formula	symmetry	theory	energy of mixing from ScCoTe and LaCoTe in the F-43m structure [meV/atom]
LaSc3Co4Te4	P-43m	DFT (PBE)	55.91